Calculated properties

Calculations on As2O5 [P212121] with r2SCAN+rVV10 yield a calculated density of 4.52 g/cc, an energy above the lowest-energy combination of other phases of -154 meV per atom and a cohesion energy of 4.17 eV/atom. In the lab, As2O5 (P212121) shows a cohesive energy of 4.32 eV per atom. In the lab, As2O5 (phase not stated) shows a density of 4.32 g/cm³ (amorphous powder).
Calculations on CuBe3 [Fm-3m, cubic] with r2SCAN+rVV10 yield a calculated density of 4.31 g/cc, a cohesion energy of 4.01 eV/atom and a DOS at the Fermi level of 0.158 per eV per atom.
Calculations on Zn10As2S13 [Cm] with r2SCAN+rVV10 yield a calculated density of 3.94 g/cc, an energy above the lowest-energy combination of other phases of 46 meV per atom and a cohesion energy of 3.28 eV/atom.
With rev-vdW-DF2, we obtain for (NO)(PF6) [R3] a calculated density of 2.65 g/cc and an energy above the lowest-energy combination of other phases of -18 meV per atom.